Calculated properties

| Formula | System | Method | Defect formation energy [eV] |
|---|---|---|---|
| Sb<sub>4</sub>S<sub>3</sub>SeTe<sub>2</sub> | neutral Te<sub>Sb</sub> center (site 1 of 4) in a sheet, 20-site supercell, all Δμ = 0 relative to the elemental phases | GGA-PBEsol | 1.16 |